First-principles data

A C atom (bonded to 1 C at 1.51 Å and 3 Si at 1.94 to 1.98 Å; bonded to the added C; 1.1 Å into the 4H-SiC from the interface) at interstitial C (charge +1; spin moment 1 μB; 0.9 Å into the 4H-SiC from the interface) in a stack of SiO2 layer on the 4H-SiC(1-100) surface was studied in PBEsol ΔSCF on HSE06 geometries (remark: atoms' shifts narrowly missed their lab check; one small model of the interface; includes a wider rearrangement of the stack; atoms move off their sites), where its C 1s chemical shift due to initial-state effects, relative to the same atom in the defect-free system equals 1.62 eV and its C 1s chemical shift due to final-state effects, relative to the same atom in the defect-free system equals -0.20 eV.